Computed values

* Ga in place of one Si atom 2.7 Å below the Si-terminated IrSi(011) surface, axes b < a < c: RPBE on rescaled rev-vdW-DF2 geometries (remark: the same calculation in rev-vdW-DF2 missed its lab check on pure metals) ΔE for host + GaH3(g) → host with Ga in place of one Si + 3/2 H2(g) + Si(s) -0.33 eV, energy change on moving the impurity to this site from an equivalent site 4.5 Å below the surface -0.11 eV
* oxygen solute at the Σ3[1-10](112) symmetrical tilt grain boundary in body-centered cubic molybdenum, 0.73 nm² per solute atom: r2SCAN (remark: not checked against measurements) surface segregation energy from an interstitial site in bulk Mo, solute at its most stable site on either fracture surface (negative if bound) -4.12 eV
* two-Si-backed N dangling-bond trap near the Si3N4-on-Si(001) interface, 3.0 Å into the amorphous Si3N4 from interface 1, total charge 0, reaction: N• + H2 → N-H + H: HSE06 (remark: one path at one site in one model; the released atom ends up bonded, not free; an end point may not be fully relaxed; the path dips below its end; not checked against measurements) formation energy of the final state from the neutral dangling bond and gas-phase H2 -0.54 eV
* aqueous conversion of [Bi(NO3)(H2O)7]²⁺ (square antiprismatic, singlet, ligand bound by 1 O) to [Bi(NO3)(H2O)6]²⁺ (dodecahedral, singlet, ligand bound by 2 O), balanced by liquid water; ligand, in any protonation state: nitrate: LC-ωPBE-D3(BJ)/SMD//B3LYP-D4 with no outer waters (remark: not checked against measurements) ΔG° at 25 °C -8.9 kJ/mol
* gaseous GaMe, name: methylgallium: r²SCAN-D4//ωB97X-D3(BJ) (remark: not checked against measurements) AIE 7.72 eV
* gas-phase reaction Sb(NMe2)3 + NH3 → Sb(NH2)(NMe2)2 + HNMe2: ωB97M(2)//PBE0-D3(BJ) (remark: not checked against measurements; the barrier from the reactants' complex may be much higher) ΔH^‡ at 298 K for one step, referenced to isolated reactants 77.0 kJ/mol
* H2S on unpassivated, bare Cu(111), molecularly adsorbed at 1.14 per nm²: vdW-DF2 (remark: the same calculation in r2SCAN+rVV10 missed its lab check) adsorption energy, defined as E(adsorbate/surface) − E(surface) − E(free adsorbate) -0.26 eV
* reaction RhBr⁻(g) → Rh(g) + Br⁻(g): ωB97M-V//ωB97X-D3(BJ) (remark: not checked against measurements; a ground state's spin is unsure; an atom's spin-orbit lowering may be too small) energy of dissociation at 0 K 1.57 eV
* LiMgAuSn (F-43m), r²SCAN geometry: r²SCAN + spin-orbit coupling + Boltzmann transport with a constant mean free path (remark: not checked against measurements; the lattice has imaginary phonons at 295 K in one or more functionals) transverse orbital magnetoresistance Δρ/ρ at Bλ = 100 T nm (averaged over three axes) 2.2 %, transverse orbital magnetoresistance Δρ/ρ at Bλ = 1000 T nm (averaged over three axes) 71 %, orbital Δρ/ρ (B ∥ I, three-axis average, Bℓ = 100 T nm) 1.6 %, orbital Δρ/ρ (B ∥ I, three-axis average, Bℓ = 1000 T nm) 23 %
* F substituting for O in a stack of amorphous SiO2 sandwiched between Ru(0001) electrodes, with 1.1 nm⁻² of excess O, site in the amorphous SiO2 film with 2 Si bonds, 7.2 Å from the electrode's outermost plane at interface 1, 10.5×10¹³ cm⁻²: r2SCAN (remark: one site in one model) defect charge state with EF aligned to the electrode Fermi level 0.00 e, ΔN_Bader of the electrode due to the defect (positive for electrons gained) 0.03, Bader charge of the F atom -0.87 e, length of the shortest bond formed by the F atom, with Si 1.57 angstrom
* the reaction RuO(acac)* → Ru(acac)* + O* on Ru(0001), acac: acetylacetonate: harmonic transition-state theory on optB88-vdW//rev-vdW-DF2 (remark: the same calculation in rev-vdW-DF2 missed its lab check on barriers) log10 kf(200 °C) in s⁻¹ 9.4, log10 kf(300 °C) in s⁻¹ 10.2, log10 kf(400 °C) in s⁻¹ 10.9, log10 of the reverse rate constant in s⁻¹ at 300 °C, per site at unit coverages 6.2
* interstitial H in amorphous In-Ga-O with an In/Ga atomic ratio of 2/1, S2 (180-atom structural model): HSE06 (relaxed in HSE06) (remark: a learned potential made the glass; the activation energy is too high, to judge by measurements) effective long-range hopping barrier with the deepest site as energy zero, charge +1 1.22 eV
* HfSiO4 (I41/amd), P on Si's site, net spin 1 μB at charge -2 and 0 μB at charge -3: HSE06 (remark: one charge is never the lowest (negative U); it has rearranged away from the named sites; such values missed their lab check) structural relaxation energy of the q = -2 state from the atomic positions of the q = -3 state 2.15 eV, structural relaxation energy of the q = -3 state from the atomic positions of the q = -2 state 2.02 eV
* isolated H⁰–Rh⁰ atom pair, classical trajectories on the repulsive branch of the lowest potential curve found, at the stated c.m. energy: scalar-relativistic MP2 (remark: not checked against measurements) transport cross-section σtr at E = 100 eV 1.03 Å², transport cross-section σtr at E = 300 eV 0.510 Å², transport cross-section σtr at E = 1000 eV 0.181 Å², transport cross-section σtr at E = 3000 eV 0.0577 Å²
* an interstitial O2 molecule in amorphous In-Zn oxide (In:Zn = 1:2), at a site beside a void where it rests at charge 0 as a triplet O2 molecule, with O bonded to no metal, and O bonded to Zn at 2.34 Å, Zn at 2.44 Å: HSE06 (relaxed in HSE06) (remark: a learned potential made the glass; not checked against measurements, and a related check on crystals missed; one site in one model; includes a lasting rearrangement of the glass) (2-/0) charge transition level below the CBM 0.46 eV, (1-/0) charge transition level below the CBM 0.66 eV
* methylated amorphous SiO2 (a model of SiOCH), with 2.8 Si-CH3 and 1.4 OH per nm², reaction [C5H9O2]* + Ru(tmm)(CO)3 → [C5H9O2]Ru(tmm)(CO)2* + CO (Ru(tmm)(CO)3 = tricarbonyl(trimethylenemethane)ruthenium) at a full inhibitor layer of pivalic acid (bound by tBuCOOH + OH* → C5H9O2* + H2O; 0.7 per nm²), 1.45 nm² cell, gas at 10 Pa: transition-state theory on HSE06-D3(BJ)//r²SCAN+rVV10 (remark: not checked against measurements; an unconfirmed saddle; one patch of a glass that a learned potential made; the slab may have a lower form; with estimated vibrations) log10 of the rate constant from the adsorbed state in s⁻¹ at 250 °C -7.8
* bare Cu2O(111), ordered monolayer of the phosphonic acid C11H26NO3P (R-PO(OH)2 → RPO3H* + H*, R = 11-aminoundecyl, H* on a surface anion), 4.84 molecules per nm², 3 per cell: rev-vdW-DF2 (remark: this kind of calculation missed its lab check; a non-stoichiometric surface may be more stable; not every molecule is bonded to the surface; protons moved, so the layer isn't quite the equation's product; includes a rearrangement of the surface) film thickness from the topmost atom of the uncoated substrate to the topmost atom of the monolayer, ignoring hydrogen 15.3 angstrom
* clean NiSi(010) (Pnma setting, b the shortest axis), N atom (bonded to 2 Si and 2 Ni of the surface) of reacted NF3 (split into N (on Ni and Si) and 3 × F (on Si)), adsorbate coverage of 0.89 per nm²: r²SCAN ΔSCF on r²SCAN+rVV10 geometries (remark: not checked against measurements; the thin slab distorts; the surface is metastable, as it has a lower form; other products may be lower) work-function-corrected N 1s binding energy shift vs. N with 3 bonded F neighbours in NF3 vapour (Φ of the adsorbate-free surface added) -12.70 eV, initial-state (IS) shift of the N 1s core-electron binding energy from that of N attached to 3 F in gaseous NF3, corrected by adding the adsorbate-free surface's work function -7.33 eV, final-state (FS) term of the N 1s CLS (ref. N bound to 3 F in NF3 gas, adsorbate-free surface WF added) -5.37 eV
* gas-phase abstraction from WOF4 by CH3 to form WOF3 and CH3F: ωB97X-D3(BJ) ΔS‡ (298 K, 1 bar, doublet path, vs. separated reactants) -118.5 J/(mol K), ZPE contribution to ΔH‡ relative to the separated reactants on the doublet surface 11.4 kJ/mol
* bare W(100) surface, one impact of a neutral 8 eV He atom, incident along the normal, on a line that passes 0.46 Å from W at the top and 1.80 Å from W 1.5 Å below the top, slab at 0 K: r²SCAN molecular dynamics (remark: not checked against measurements; one trajectory, not a mean) no. of slab bonds still broken at the end 0.00
* the reaction 3 IrCl(CO)3(g) + 13/2 SiH4(g) → Ir3Si5(s) + 3/2 SiCl2(g) + 9 CO(g) + 13 H2(g): RPBE//rev-vdW-DF2 (remark: this method missed its lab check, putting depositions too far uphill) reaction energy from total electronic energies 1.16 eV, ΔrG at 200 °C, pi = 1 bar for every gas -7.69 eV, ΔrG at 300 °C, pi = 1 bar for every gas -9.34 eV, ΔrG at 400 °C, pi = 1 bar for every gas -11.01 eV
* vitreous HfAl2O5, one He atom, energetically preferred site in one glass model, centered 2.35 Å from the nearest atom of the unperturbed network, closest approach He–O at 2.44 Å: r²SCAN on r²SCAN+rVV10 geometries (remark: not checked against measurements; a learned potential made the glass) ΔE_sol (free gas → dissolved state, negative if exothermic) 0.33 eV
* non-crystalline Al2O3 with 7.2 surface OH groups per square nanometer, reaction O-H* + MoOCl4 → O-MoOCl3* + HCl at a full inhibitor layer of ethanol (bound by EtOH + OH* → C2H5O* + H2O; 5.4 per nm²), less one molecule per cell,, A = 1.11 nm² per cell: HSE06-D3(BJ)//r²SCAN+rVV10 (remark: not checked against measurements; from a constrained structure, not a true saddle; one patch of a glass that a learned potential made; the slab has a lower form) ETS relative to the separated reactants 1.16 eV, transition-state energy relative to the adsorbed state 1.95 eV, ΔETS, inhibited minus uninhibited surface, each at its best site 2.54 eV
* β-Si3N4, substitutional C on the Si site paired with substitutional C on the Si site, charge -2, atom: N with 2 C at 1.45 Å and 1 Si at 1.79 Å, 1.5 Å from the defect: HSE06 ΔSCF on r²SCAN geometries (remark: such values missed their lab check) N 1s core-level shift relative to the same site in the perfect crystal -0.12 eV, N 1s binding energy minus its site-averaged value in the defect-free lattice -0.02 eV